Calculated properties

Task: estimate the DFT-r2SCAN result for Al(Zn) in ordered Zn₀.₂₅Cd₀.₇₅O (P-43m) (sublattice concentration 1/4) (remark: doubtful).
Answer: substitution energy -4.3 eV

Q: What does SevenNet-0 (machine-learned potential) give for Al(Ge) in a sheet of GeCrTe₃ (sublattice concentration 1/6)?
A: The substitution energy is -0.5 eV.

Task: estimate the SevenNet-0 (machine-learned potential) result for Sb(S) (site 2 of 6) in Mg₂Pb₃SnS₆ (P3m1) (sublattice concentration 1/18).
Answer: substitution energy 1.7 eV

Task: estimate the revTPSS result for P(O) (4-fold site) in Sr₂HfTiO₆ (I4/m) (sublattice concentration 1/24) (remark: doubtful: it includes the strain energy of another functional's geometry).
Answer: substitution energy 7.6 eV